DFT results

When MoP (space group P63/mmc, #194) (-2% biaxial strain in the (0001) plane) is calculated with TPSS, the density of states within about 0.2 eV of the Fermi level is 0.424 states/eV per atom and the mean Fermi velocity is 5.996 10⁵ m/s.
When KP3O8 (space group C2/m) is calculated with DFT (r2SCAN), the mean distance from the K site to its 2 nearest neighbours is 2.753 Å.
When RhNiPt2Al4 (space group Imm2) is calculated with DFT (r2SCAN), the volume is 13.5 Å³ per atom.
When MnCo (space group P3m1, #156) (+1.2% biaxial strain in the (10-10) plane) is calculated with r²SCAN-L, the density of states within about 0.2 eV of the Fermi level is 1.137 states/eV per atom, the mean Fermi velocity is 2.727 10⁵ m/s, the spin polarisation near the Fermi level is -16.72 % and the largest spin moment on one atom is 1.527 μB.
When SnO (space group Pmn21, #31) (+4.5% shear strain between [100] and [001]) is calculated with r²SCAN+D3(BJ), the hole mass (harmonic mean over directions) is 0.724 m_e, the energy relative to the unstrained cell is 3.448 meV/atom and the shear stress is 1.259 GPa.
When Ge2Sb2Se5 (space group P-3m1, #164) (+1% uniaxial strain along [1-100]) is calculated with rev-vdW-DF2, the mean transverse strain is -0.287 %.
When ordered K0.5Rb0.5UO3 (space group Fm-3m, #225) (+3% uniaxial strain along [111], other dimensions held) is calculated with LDA+U, the net moment is 0.20 μB per atom.
When TlCsSe (space group P4/nmm, #129) is calculated with DFT (PBEsol), the energy of formation is -0.71 eV per atom.
We ran hybrid DFT (HSE06) on ordered MgSn0.5Si0.5N2 (space group I-4, #82) (-4.5% biaxial strain in the (001) plane, other dimensions held) and found that its calculated smallest direct gap is 4.285 eV.
When CsAgBr2F (space group I4/mmm) is calculated with DFT (PBEsol), the energy of formation is -1.29 eV per atom.
We ran PET-OMAD-S (machine-learned potential) on SnAlTi6 (space group Pmm2, #25) (remark: without LO-TO splitting) and found that its top optical phonon is 318 cm⁻¹.
We ran DFT-LDA on Au8Pt (space group I4/mmm, #139) and found that its density of states within about 0.2 eV of the Fermi level is 0.310 states/eV per atom.
When PdNi2 (space group P2/m, #10) is calculated with DFT (r2SCAN), the net moment is 0.65 μB per atom.
We ran MACE-MPA-0 (machine-learned potential) on Fe2CrCSn (space group P4/mmm, #123) and found that its bulk modulus is 157 GPa.
When InPtNb (space group P-62m, #189) (on the lattice of ZrPtIn) is calculated with DFT (PBEsol), the mean distance to the nearest neighbour is 2.775 Å and the mean distance from the Nb site to its 11 nearest neighbours is 3.026 Å.
When CoNi5 (space group Cmmm) is calculated with DFT (r2SCAN), the net moment is 0.90 μB per atom.